First-principles data

DFT-HSE06 predicts that LiMnAs [P4/nmm] has a theoretical band gap of 1.39 eV.